DFT results

| crystal | space group | functional | mean E_vac for a set of vacancies [eV] |
|---|---|---|---|
| cubic Al4Ru3Fe | Im-3m | r2SCAN | 0.99 |
| monoclinic ZnRe6Mo2W3Hf6 | C2 | r2SCAN | 3.28 |
| monoclinic GaZr4Si3 | Cm | r2SCAN | 2.66 |
| hexagonal Fe4TaSc | P-6m2 | r2SCAN | 2.61 |